Simulation summary

Crystal & Symmetry & Method & Result \\
\hline
MoPt3Ni3 & P63/m & SevenNet-l3i5 (machine-learned potential) & Voigt–Reuss–Hill shear modulus 27.52 GPa; modulus of elasticity (Hill average) 78.00 GPa; C$_{11}$ 213.3 GPa; C$_{12}$ 157.5 GPa; C$_{13}$ 103.3 GPa; C$_{33}$ 252.3 GPa \\
LaAgO & P4/nmm & MACE-MPA-0 (machine-learned potential) & Voigt–Reuss–Hill shear modulus 26.75 GPa; modulus of elasticity (Hill average) 68.70 GPa; C$_{11}$ 98.44 GPa; C$_{12}$ 34.27 GPa; C$_{13}$ 34.60 GPa; C$_{33}$ 76.58 GPa \\
SrCa$_{3}$Zr$_{4}$N$_{8}$ & C2/m & DFT (PBEsol) & Voigt–Reuss–Hill shear modulus 123.1 GPa; modulus of elasticity (Hill average) 298.8 GPa; ν$_{H}$ 0.213; speed of sound (longitudinal, polycrystalline) 7.921 km s⁻¹; aggregate shear-wave velocity V$_{S}$ 4.781 km s⁻¹; Debye temperature from elastic wave velocities 666.0 K \\
TaW3Mo8 & Immm & EAM (force field) & Voigt–Reuss–Hill shear modulus 125.0 GPa; modulus of elasticity (Hill average) 326.9 GPa; ν$_{H}$ 0.308; speed of sound (longitudinal, polycrystalline) 5.876 km s⁻¹; aggregate shear-wave velocity V$_{S}$ 3.095 km s⁻¹; Debye temperature from elastic wave velocities 409.6 K \\
YNiAs & Cmcm & SevenNet-l3i5 (machine-learned potential) & Voigt–Reuss–Hill shear modulus 42.82 GPa; modulus of elasticity (Hill average) 113.6 GPa; highest phonon frequency at q = 0 for the cell used in the calculation 242.3 1/cm; ν$_{H}$ 0.326; speed of sound (longitudinal, polycrystalline) 5.001 km s⁻¹; aggregate shear-wave velocity V$_{S}$ 2.539 km s⁻¹ \\
Mn$_{2}$Au$_{3}$Al & P4mm & MACE-MPA-0 (machine-learned potential) & Voigt–Reuss–Hill shear modulus 27.04 GPa; modulus of elasticity (Hill average) 74.75 GPa; C$_{11}$ 106.2 GPa; C$_{12}$ 97.93 GPa; C$_{13}$ 94.15 GPa; C$_{33}$ 204.4 GPa \\
HfZrMnSi$_{2}$ & C2/m & PET-OMat-S (machine-learned potential) & Voigt–Reuss–Hill shear modulus 85.56 GPa; modulus of elasticity (Hill average) 216.4 GPa; ν$_{H}$ 0.265; speed of sound (longitudinal, polycrystalline) 5.838 km s⁻¹; aggregate shear-wave velocity V$_{S}$ 3.302 km s⁻¹; Debye temperature from elastic wave velocities 432.8 K \\
Fe$_{2}$PdNi$_{6}$ & C2/m & MACE-MPA-0 (machine-learned potential) & Voigt–Reuss–Hill shear modulus 88.04 GPa; modulus of elasticity (Hill average) 229.9 GPa; ν$_{H}$ 0.306; speed of sound (longitudinal, polycrystalline) 5.920 km s⁻¹; aggregate shear-wave velocity V$_{S}$ 3.132 km s⁻¹; Debye temperature from elastic wave velocities 458.8 K \\